First-principles data

GGA-PBEsol gives ordered Ge1.5Sn1.5N4 in P-6, hexagonal a formation energy of 0.04 eV per atom.
GGA-PBEsol gives Sn2HfTiO6 in Fm-3m a formation energy of -2.42 eV per atom.
GGA-PBE predicts that scandium niobate (ScNbO4) in Cmmm, orthorhombic has a formation energy of -3.02 eV per atom.
PET-OMat-S (machine-learned potential) gives V2Te3 in P-31c a formation energy of -0.31 eV per atom.
GGA-PBE predicts that Nb6ZnSn in Pm-3, cubic has a formation energy of -0.05 eV per atom.
r2SCAN meta-GGA gives RuFe2Pt in P4/mmm, tetragonal (remark: doubtful: it includes the strain energy of another functional's geometry) a formation energy of -0.09 eV per atom.
PBE+U gives Ba3LaFeO6 in R-3c, rhombohedral a formation energy of -2.90 eV per atom.
PET-OMat-S (machine-learned potential) gives Zr2NiAuIn in Cmmm, orthorhombic a formation energy of -0.54 eV per atom.